- Mg interstitial in hydrogenated amorphous silicon (a-Si:H, 10 at.% H), Fermi level at mid-gap: HSE06 on r2SCAN geometries (remark: not checked against measurements; a learned potential made the glass; no lower charge was tried) ground-state charge state 0.00 e
- a-In-Ga-O (cation ratio In:Ga = 3:1), O atom (of a hydroxyl; neighbours Ga at 1.92 Å (which has 5 O), In at 2.14 Å (6 O), In at 2.25 Å (6 O); H at 1.021 Å; 1.02 Å from the defect) at interstitial H (charge +1; as a hydroxyl; nearest metals Ga at 2.4 Å, In at 2.5 Å, Ga at 2.5 Å, In at 2.5 Å and In at 2.6 Å): LAK ΔSCF on r2SCAN geometries (remark: a learned potential made the glass; the structure isn't a minimum in HSE06; without the cell's charged background, about 0.2 eV higher per unit of positive charge) ΔBE(O 1s) relative to the O mean in the defect-free film 1.39 eV
- reaction cyclo[CH(SiH)CHCHCHCH]* → cyclo[CH(Si)CHCHCHCH]* + H* on Si-terminated C49-TiSi2(021) (axes a < c < b): rev-vdW-DF2 (remark: this method missed its lab check) forward barrier Ea,fwd, referenced to the adsorbed reactant 0.62 eV
- NbCl4 (C2/m): optB88-vdW//rev-vdW-DF2 (remark: not checked against measurements) harmonic-phonon reaction enthalpy for formation from solid Nb and Cl2 gas (298 K, 1 bar) -1.539 eV/atom